DFT results

low-density non-crystalline InGaZnO₄ (mass density 4.75 g/cm³), Zn atom (bonded to 4 O; 3.59 Å from the defect) at an O vacancy (charge 0; the missing O was bonded to 3 In and 1 Ga; nearest metals In at 1.6 Å, In at 2.2 Å, In at 2.5 Å, Ga at 2.6 Å and Zn at 3.4 Å)
functional: r²SCAN
remark: such values missed their lab check; a learned potential made the glass
zinc-67 quadrupolar coupling C_Q: 31.8 MHz
electric field gradient asymmetry parameter: 0.83

HfO₂ (amorphous, 6.7 surface OH per nm²), surface Hf atom (bonded to 6 O, and to N of the adsorbate; 3.2 Å below the adsorbate-free surface's top heavy atom) beside intact adsorbed SiMe3(NMe2), θ = 0.84 nm⁻²
functional: r2SCAN ΔSCF on r2SCAN+rVV10 geometries
remark: its lab check passed, but had no case like this; one small patch, and a learned potential made the glass; its calibration, in a metal, may not carry over; less sure for a transition metal in a compound
binding energy E_b of the hafnium 4f7/2 level with respect to the vacuum level of the surface without adsorbates (calibrated to one measured line): 20.80 eV

isolated Li⁰–V⁰ atom pair, lowest-energy state found, μ > 0 for V(δ+) polarity
functional: scalar-relativistic r2SCAN
dipole at 0.07 Å internuclear separation: 1.17 D
dipole at 0.1 Å internuclear separation: 1.19 D
dipole at 0.125 Å internuclear separation: 0.87 D
dipole at 0.15 Å internuclear separation: 0.74 D
dipole at 0.2 Å internuclear separation: 0.57 D
dipole at 0.25 Å internuclear separation: 0.49 D

chlorine-passivated Si(100)-2×1 surface with one chlorine atom on each dimer atom, etch step Cl2(g) → Cl (on the site's neighbour Si) + Cl (on the site's own Si), with the surface's Si-Si (the named bond) parted (the first reaction of Cl2 near the Si-Si dimer bond of (*O)(*Si)(*SiCl)SiCl; O inserted in one of its back bonds), lateral cell size: 1.18 nm²
functional: transition-state theory on r2SCAN+rVV10
remark: this method missed its lab check on barriers; another bond may react more easily
base-10 logarithm of the reaction rate in s⁻¹ per unoccupied site, starting from the gaseous reactant at 1 Torr and 25 °C: -4.4
base-10 logarithm of the reaction rate in s⁻¹ per unoccupied site, starting from the gaseous reactant at 1 Torr and 250 °C: -1.5
base-10 logarithm of the reaction rate in s⁻¹ per unoccupied site, starting from the gaseous reactant at 1 Torr and 600 °C: 0.3
log10(k/s⁻¹) for barrier crossing from the adsorbed state at 25 °C: 2.2
log10(k/s⁻¹) for barrier crossing from the adsorbed state at 250 °C: 6.3

Ru(0001), with a quarter layer of O in hcp hollows (2×2), N atom (bonded to 2 C and Zr; one of 2 alike) of intact adsorbed Zr(NMe2)4, coverage 0.99 per nm²
functional: PBEsol ΔSCF on r2SCAN+rVV10 geometries
remark: its lab check passed, but had no case like this; the hole is probably overscreened in this small cell
N 1s core-level binding energy relative to E_F (calibrated against one experimental peak): 397.84 eV

clean molybdenum (110) surface, reaction Mo(MeCp)(CO)2(NO) → O* + C8H7MoNO2* (Mo(MeCp)(CO)2(NO) = dicarbonyl(methylcyclopentadienyl)(nitrosyl)molybdenum) at a full inhibitor layer of butanethiol (bound by BuSH → C4H9S* + ½ H2; 5.9 per nm²), less one molecule per cell,, 1.54 nm² periodic slab model
functional: rev-vdW-DF2//r2SCAN+rVV10
remark: not checked against measurements; the inhibitors move aside, over an unknown barrier; the top may be a constrained point on the way into the layer
transition-state energy relative to the separated reactants: 0.77 eV
ΔE‡ shift of the TS level by the inhibitor (inhibited − uninhibited, best site on each): 6.92 eV

α-quartz SiO₂ (P3₂21), Sn–vacancy complex (Sn_Si–V_O), charge -1, spin 1/2, about C1 symmetry, nucleus: Sn with 3 O at 2.02 to 2.04 Å, part of the defect and with the most spin
functional: HSE
remark: the isotropic part lacks core polarization
a_iso(¹¹⁹Sn): -8143 MHz
axial component b of the tin-119 hyperfine tensor (A∥ = A_iso + 2b): -219 MHz

a-Al₂O₃ with an OH site density of 7.2 sites/nm², reaction OH* + PhSH → SPh* + H2O (PhSH = benzenethiol), 1.11 nm² surface unit cell, gas-phase pressure of 10 Pa
functional: transition-state theory on rev-vdW-DF2//r2SCAN+rVV10
remark: this method missed its lab check on sticking probabilities; a lower path may exist; one patch of a glass that a learned potential made; the slab has a lower form
log₁₀ of the net reaction rate per surface site (s⁻¹) at 150 °C, side reactions ignored: -1.4
log₁₀ of the net reaction rate per surface site (s⁻¹) at 250 °C, side reactions ignored: -1.5
log₁₀ of the net reaction rate per surface site (s⁻¹) at 350 °C, side reactions ignored: -1.6
log₁₀ of the net reaction rate per surface site (s⁻¹) at 450 °C, side reactions ignored: -1.7

elementary step SiH₂I* → SiHI* + H* on the Si-terminated (011) surface of IrSi (axes b < a < c)
functional: rev-vdW-DF2
stretched Si-H bond length in the TS geometry (bond breaking): 2.38 Å
transition-state imaginary-mode wavenumber with immobile slab atoms, sign dropped: 401 cm-1
net Bader charge of the adsorbate at the transition state: 0.67 e
zero-point energy correction to the forward activation energy: -0.05 eV

Co_Cu at the (112)[1-10] symmetric tilt grain boundary in θ-CuAl₂, solute concentration at the boundary of 1 atom/0.83 nm²
functional: r²SCAN
remark: not checked against measurements; the fracture surfaces are metastable
Rice-Wang ΔW_sep per solute, no solute migration to a better surface site after cleavage (< 0 embrittling): 0.81 eV
change in ideal work of separation per area, solute remaining where cleavage leaves it: 0.16 J/m2
as-cleaved fracture-surface segregation energy relative to substitutional solute in bulk CuAl₂ (negative = attractive): 0.27 eV

the reaction MoN(PF3)* → Mo(PF3)* + N* on Mo/N-terminated β-Mo2N(001)
functional: harmonic transition-state theory on r2SCAN+rVV10//rev-vdW-DF2
remark: the same calculation in rev-vdW-DF2 missed its lab check on barriers
log10 of the forward rate coefficient in s⁻¹ at 200 °C: 3.7
log10 of the forward rate coefficient in s⁻¹ at 300 °C: 5.2
log10 of the forward rate coefficient in s⁻¹ at 400 °C: 6.3
log10(k_rev/s⁻¹) at 300 °C, per site at unit coverages: 9.0

hydroxylated monoclinic ZrO2(-111), with 4.5 bridging OH per nm², bis(ethylcyclopentadienyl)ruthenium adsorbed on a full inhibitor layer of bis(dimethylamino)dimethylsilane (bound by SiMe2(NMe2)2 + H* → SiC4H12N* + C2H7N; 2.3 per nm²), less one molecule per cell,, 1.33 nm² cell, gas at 10 Pa
functional: transition-state theory on r2SCAN+rVV10
remark: not checked against measurements; with estimated vibrations
log10(θ) at adsorption-desorption equilibrium for the intact molecule, 250 °C, reactions ignored: -3.8

beta-Ga2O3 (C2/m), vacancy of Ga next to interstitial H, charge -1, at a 4-fold site of Ga, Cs symmetry, local vibrational mode: the 2nd highest of 2, a bend or wag of H across its bond to O
functional: r²SCAN
harmonic vibrational frequency: 930 cm-1
ω_harm (¹⁶O→¹⁸O, one O at 0.97 Å from defect H): 924 cm-1

HfF4 adsorbed on β-Si3N4(0001) with 6.0 F and 6.0 NH per nm², coverage 0.67 per nm², intact
functional: RPBE-D3//r2SCAN+rVV10
remark: not checked against measurements
binding energy to the surface (negative if bound): -0.51 eV